DFT results

Within HSE06, Nb incorporated on the Zr sublattice paired with the F interstitial (Nb_Zr–Fᵢ) in monoclinic zirconia in P2₁/c (charge -1, spin 1/2, about C1 symmetry, nucleus: Nb with 7 O at 1.97 to 2.39 Å, part of the defect and with the most spin) (remark: transition-metal guests' couplings missed their lab check; much of the isotropic part may be the PAW potential's error; the PAW potential put a test molecule's isotropic part far off; the orbital term is left out, and may be large) is found to have an isotropic hyperfine parameter a(⁹³Nb) of -198 MHz.
Within HSE06, Nb on Al's site in alpha-Al2O3 in R-3c (charge -1, spin 3/2, about C3 symmetry, nucleus: Nb with 6 O at 2.11 to 2.16 Å, part of the defect and with the most spin) (remark: transition-metal guests' couplings missed their lab check; much of the isotropic part may be the PAW potential's error; the PAW potential put a test molecule's isotropic part far off; the orbital term is left out, and may be large) is found to have an isotropic hyperfine parameter a(⁹³Nb) of -254 MHz.
Within r2SCAN on HSE06 geometries, Nb on Mg's site in MgO in Fm-3m (charge +1, spin 1, about D4h symmetry, nucleus: Nb with 6 O at 2.11 to 2.18 Å, part of the defect and with the most spin) (remark: transition-metal guests' couplings missed their lab check; much of the isotropic part may be the PAW potential's error; the PAW potential put a test molecule's isotropic part far off; the orbital term is left out, and may be large; in a test radical the isotropic part was over 25% off the all-electron value) is found to have an isotropic hyperfine parameter a(⁹³Nb) of -264 MHz.
Mg on Hf's site next to Nb on Hf's site in monoclinic HfO2 in P21/c (charge 0, spin 1/2, about C1 symmetry, nucleus: Nb with 7 O at 1.84 to 2.31 Å, part of the defect, 4.24 Å from the atom with the most spin) was studied in DD-PBE0 on HSE06 geometries (remark: transition-metal guests' couplings missed their lab check; this charge is never the stable one), where its isotropic hyperfine parameter a(⁹³Nb) equals 0.22 MHz and its anisotropic hyperfine constant b of ⁹³Nb (A∥ = a + 2b) equals 0.14 MHz.